compound; space group; functional; absolute c-axis piezoelectric strain coefficient d33 [pC/N]
dilithium tetrachlorozincate; Pmn2_1, No. 31; r²SCAN+rVV10, for one domain at 0 K; 14.9